- wz-Al₀.₆₇Sc₀.₃₃N:Ca,Hf with 8.33% Ca and 8.33% Hf as percentages of all cation sites, stress-free, one quasi-random Al24Sc16Hf4Ca4N48 cell, single domain: r²SCAN+rVV10 clamped-ion elastic constant C33 329 GPa